formula, system, theory, remark, result
"amorphous SiO2 with a methylated surface, used as a model of SiOCH, having 2.8 Si-CH3 and 1.4 OH per square nanometer", "bis(ethylcyclopentadienyl)ruthenium adsorbed on a full inhibitor layer of (dimethylamino)dimethyl(3,3,3-trifluoropropyl)silane (bound by SiMe2(C2H4CF3)(NMe2) + H* → SiC5H10F3* + C2H7N; 0.7 per nm²), supercell area of 1.45 nm²", transition-state theory on r2SCAN+rVV10, not checked against measurements; one patch of a glass that a learned potential made; the slab may have a lower form; with estimated vibrations, Arrhenius activation energy of molecular desorption at 250 °C 0.60 eV; log10 of the pre-exponential factor for molecular desorption in s⁻¹ at 250 °C 18.2; log10 of the first-order rate constant for molecular desorption in s⁻¹ at 150 °C 11.1; log10 of the first-order rate constant for molecular desorption in s⁻¹ at 250 °C 12.5
clean tungsten (110) surface, "TaCl5 adsorbed on a full inhibitor layer of (dimethylamino)trimethylsilane (bound by SiMe3(NMe2) → SiC5H14N* + ½ H2; 2.0 per nm²), less one molecule per cell,, supercell area of 1.48 nm²", transition-state theory on r2SCAN+rVV10, not checked against measurements; with estimated vibrations, Arrhenius activation energy of molecular desorption at 400 °C 5.01 eV; log10 of the pre-exponential factor for molecular desorption in s⁻¹ at 400 °C 17.8; log10 of the first-order rate constant for molecular desorption in s⁻¹ at 250 °C -30.5; log10 of the first-order rate constant for molecular desorption in s⁻¹ at 400 °C -19.7; log10 of the first-order rate constant for molecular desorption in s⁻¹ at 550 °C -12.9
a-Si3N4 with 4.3 NH2/nm² and 4.3 NH/nm², "RuO4 adsorbed on a full inhibitor layer of butyltrihydroxysilane (bound by Si(nBu)(OH)3 + NH2* → SiC4H11O3* + NH3; 3.4 per nm²), supercell area of 1.16 nm²", transition-state theory on r2SCAN+rVV10, not checked against measurements; one patch of a glass that a learned potential made; the slab has a lower form; with estimated vibrations, Arrhenius activation energy of molecular desorption at 250 °C 0.33 eV; log10 of the pre-exponential factor for molecular desorption in s⁻¹ at 250 °C 15.4; log10 of the first-order rate constant for molecular desorption in s⁻¹ at 150 °C 11.5; log10 of the first-order rate constant for molecular desorption in s⁻¹ at 250 °C 12.2; log10 of the first-order rate constant for molecular desorption in s⁻¹ at 350 °C 12.7
clean ruthenium (0001) surface, "tricarbonyl(trimethylenemethane)ruthenium adsorbed on a full inhibitor layer of trichloro(propyl)silane (bound by Si(nPr)Cl3 → SiC3H7Cl* + 2 Cl*; 1.3 per nm²), supercell area of 1.57 nm²", transition-state theory on r2SCAN+rVV10, "not checked against measurements; the inhibitors move aside, over an unknown barrier; with estimated vibrations", Arrhenius activation energy of molecular desorption at 250 °C 1.43 eV; log10 of the pre-exponential factor for molecular desorption in s⁻¹ at 250 °C 18.2; log10 of the first-order rate constant for molecular desorption in s⁻¹ at 150 °C 1.2; log10 of the first-order rate constant for molecular desorption in s⁻¹ at 250 °C 4.4; log10 of the first-order rate constant for molecular desorption in s⁻¹ at 350 °C 6.6